Calculated properties

| crystal | space group | system | functional | remark | result |
|---|---|---|---|---|---|
| Cd<sub>3</sub>SeTe<sub>2</sub> | Imm2 | (010) facet, film thickness 13.5 Å | LAK | doubtful: it includes the strain energy of another functional's geometry | surface energy σ 0.3 J m⁻² |
| titanite-type MnSi<sub>2</sub>O<sub>5</sub> | - | Ga<sub>Si</sub> (4-fold site), 1/8 substitution | PBEsol | - | net spin magnetization integrated over the cell 19 μB; largest single-site spin moment (m<sub>max</sub>) 3.885 μB |
| ThRu2Ge2 | I4/mmm | Sn substituting for Ge, 1 in 10 | r2SCAN | - | density of electronic states g(E) within roughly 0.4 eV on either side of the Fermi level 0.448 states/eV per atom |
| ordered Hf<sub>0.25</sub>Zr<sub>0.5</sub>Ti<sub>0.25</sub>O<sub>2</sub> | I-4 | - | HSEsol | - | calculated widest gap in the density of states around E<sub>F</sub> 4.983 eV; calculated gap between the highest occupied and lowest unoccupied levels 4.983 eV |
| SiO<sub>2</sub> (silica) | P3<sub>1</sub>21 | neutral V<sub>O</sub>, supercell of 27 atoms, under silicon-rich conditions | PET-OMat-S (machine-learned potential) | - | formation enthalpy 1.1 eV |
| β-NaFeO2-type lithium thiogallate | - | (010) facet, film thickness 11.8 Å | LDA | doubtful: it includes the strain energy of another functional's geometry | surface energy σ 0.6 J m⁻² |
| Ni<sub>2</sub>ZnO<sub>4</sub> | I4<sub>1</sub>/a | - | PBEsol | - | magnetic moment per atom 0.3 μ_B/atom |
| HfZr2Ti2N5 | C2/m | - | r2SCAN | - | density of electronic states g(E) within roughly 0.4 eV on either side of the Fermi level 0.367 states/eV per atom |